With PBEsol, we obtain for tetragonal Au2MgMn(110) (P4/mmm) (4.5 Å thick) a work function Φ of 4.1 eV.

With r2SCAN, we obtain for Au3Ag3Al2 (P-62m) an electronic DOS in a window of about ±0.2 eV centered on the Fermi energy of 0.230 states/eV per atom.

Calculations on a (100) film of Ta4WC5 (about 14 Å thick ({211} on the underlying cubic axes)) with PBEsol yield an electronic DOS in a window of about ±0.2 eV centered on the Fermi energy of 0.440 states/eV per atom.

With PBEsol, we obtain for monoclinic As4Ga2In3Sb(010) (Cm) (8.5 Å thick) a theoretical VBM–CBM gap of 1.0 eV.